Li-Zr-Pd-In compound LiZrPdIn (space group F-43m, no. 216), neutral point defect Zr_Pd, 32-atom host supercell | r2SCAN meta-GGA | mean outward shift of the defect site's first shell of neighbours: 0.086 Å | largest shift of a host atom: 0.119 Å
ordered Ga0.75Al0.25As (space group R3m, no. 160), point defect Pb_Al (site 2 of 2), site fraction 1/6 | r2SCAN+rVV10 | computed gap between filled and empty levels: 0.000 eV